First-principles data

r2SCAN ΔSCF on r2SCAN+rVV10 geometries gives a Ta atom (in C12H29N3Ta; bonded to 3 N, and to Si of the surface) of reacted Ta(NtBu)(NEt2)3 (split into C12H29N3Ta (on Si) and C4H10N (on Si)) on bare Si(100) in the p(2×2) buckled-dimer reconstruction (surface coverage 0.42 nm⁻²) (remark: not checked against measurements; other products may be lower; less sure for a transition metal in a compound) an initial-state part of the Ta 4f7/2 shift (relative to Ta bonded to 4 N in gaseous Ta(NtBu)(NEt2)3) of 2.77 eV.